DFT results

| compound | space group | system | functional | remark | result |
|---|---|---|---|---|---|
| gas-phase reaction SiCl3CH2CHCH2 → CH2CHCH2Cl + SiCl2 | - | - | PBE0-D3(BJ) | not checked against measurements | reaction enthalpy at 298 K 314.4 kJ/mol; reaction entropy at 298 K and 1 bar 176 J/(mol K) |
| AA-stacked bilayer MoS$_2$ (parallel, AbA AbA) | - | +1% in-plane biaxial strain, sites labeled bottom to top, uppercase for anions and lowercase for cations | LDA | not checked against measurements | energy relative to AbA BcB stacking 73.04 meV per unit cell; interlayer spacing between the facing atomic planes 3.653 Å |
| initially bare bixbyite Y2O3(111), after adsorbing 9.3 HCl per nm² | - | reaction HCl(g) → HCl(surface, split or whole), 1.94 nm² cell | HSE06//r²SCAN+rVV10 | not checked against measurements; a rebuilt layer, which a real surface needn't reach | mean reaction energy (from zero up to this coverage) -1.51 eV; mean reaction energy (from 6.2 per nm² up to this coverage) -0.78 eV |
| amorphous Al$_2$O$_3$ film with Ru(0001) top and bottom electrodes | - | interface-1 | LAK | one small model of the interface; the same calculation in HSE06 failed its lab check on electron barriers | hole barrier from the Fermi level to the oxide's VBM 2.43 eV |
| the gas-phase dissociative ionization e⁻ + In(CH2tBu)Cl2 → InCl2⁺ + CH2tBu + 2 e⁻ | - | - | PBE0-D3(BJ)//ωB97X-D3(BJ) | not checked against measurements | thermochemical threshold energy at 0 K 10.68 eV |
| an isolated pair of neutral Rb and Cd atoms | - | lowest electronic state found, relative to the separate atoms | scalar-relativistic ωB97M-V | not checked against measurements | interaction energy (1.3 Å apart) 62.24 eV; interaction energy (1.4 Å apart) 43.13 eV; interaction energy (1.5 Å apart) 30.29 eV; interaction energy (1.6 Å apart) 21.56 eV; interaction energy (1.8 Å apart) 11.42 eV; interaction energy (2 Å apart) 6.409 eV |
| H elimination from adsorbed cyclo[C(CH$_2$CH$_3$)CH$_2$CH$_2$CH$_2$CH$_2$] to adsorbed cyclo[C(CH$_2$CH$_3$)CH$_2$CH$_2$CH$_2$CH] plus adsorbed H on the Si-terminated CoSi$_2$(111) surface | - | - | rev-vdW-DF2 | this method missed its lab check | activation barrier from the adsorbed reactant 1.05 eV |
| N + Xe system (two neutral atoms in free space) | - | lowest state found, referenced to the free atoms | scalar-relativistic CCSD(T) | not checked against measurements | interaction energy (1.1 Å apart) 47.23 eV; interaction energy (1.2 Å apart) 29.62 eV; interaction energy (1.3 Å apart) 18.63 eV; interaction energy (1.4 Å apart) 11.87 eV; interaction energy (1.5 Å apart) 7.764 eV; interaction energy (1.6 Å apart) 5.300 eV |
| bare TiN(100) slab | - | H2O adsorbed on a full inhibitor layer of butanethiol (bound by BuSH → C4H9S* + ½ H2; 5.6 per nm²), 1.78 nm² supercell, gas pressure 10 Pa | transition-state theory on optB88-vdW//r²SCAN+rVV10 | r2SCAN+rVV10 missed its lab check on layers' densities and losses; includes a rearrangement of the surface | log10 of the equilibrium fractional coverage by the intact molecule, ignoring reactions (250 °C) -6.9 |
| orthorhombic intermetallic HfGa | Pbcm, #57 | r2SCAN-relaxed structure, c < b < a | LAK | - | ballistic conductance per area (across the (111) plane) 0.295 ×10¹⁵ S/m² |
| gas-phase ion-pair formation e⁻ + P(NMe2)3 → P(NMe2)2⁺ + NMe2⁻ + e⁻ | - | - | ωB97M-V//ωB97X-D3(BJ) | not checked against measurements | thermochemical threshold energy at 0 K 7.93 eV |
| BC* on Rh(211) | - | - | r²SCAN+rVV10//rev-vdW-DF2 | the same calculation in rev-vdW-DF2 missed its lab check; the slab's lower magnetic state isn't used | formation energy (against BH3(g), CH4(g) and H2(g)) -0.51 eV |
| amorphous Ga2O3 | - | Ga atom (neighbours O at 1.80, 1.86 and 1.89 Å; nearest metal Ga at 2.95 Å; 1.78 Å from the defect) with the most spin in its sphere at an O vacancy (charge +1; the missing O was bonded to 3 Ga; nearest metals Ga at 1.8 Å, Ga at 1.8 Å, Ga at 2.8 Å, Ga at 3.1 Å and Ga at 3.6 Å) | r2SCAN | a learned potential made the glass; this form is never the stable one in HSE06 | net s spin on the atom (in its PAW sphere) 0.096 electrons; net p spin on the atom (in its PAW sphere) 0.104 electrons; net d spin on the atom (in its PAW sphere) 0.006 electrons |
| ZrO$_2$:Dy (Pca2₁, 18.8% cation-site substitution, 4.69% of O sites vacant for charge balance) | - | fully relaxed, single Zr$_{26}$Dy$_6$O$_{61}$ SQS | HSE06 | not checked against measurements; the polar phase is strongly distorted; a more distorted form of the stress-free polar phase is lower | Hill bulk modulus 189 GPa; Hill shear modulus 81 GPa |
| Cl atom transfer from adsorbed CH$_3$Cl to the Si-terminated TaSi$_2$(10$\bar{1}$2) surface, leaving CH$_3$* | - | - | optB88-vdW//rev-vdW-DF2 | not checked against measurements | reaction energy (each species adsorbed separately) -1.78 eV |
| amorphous InGaZnO4 of low density (5.53 g/cm³) | - | O atom (bonded to 1 In and 2 Ga at 1.88 to 2.24 Å), defect-free, quenched sample 8 | r2SCAN | such values missed their lab check; a learned potential made the glass | quadrupole coupling C_Q of ¹⁷O 3.19 MHz; field-gradient asymmetry η 0.80 |